Sc4RhPd5 (C2/m) by r²SCAN => reflectivity at 450 nm 44 %, reflectivity at 550 nm 48 %, reflectivity at 633 nm 51 %, reflectivity at 650 nm 52 %
TaNi6Al (P4/mmm) by r²SCAN => reflectivity at 450 nm 59 %, reflectivity at 550 nm 62 %, reflectivity at 633 nm 68 %, reflectivity at 650 nm 68 %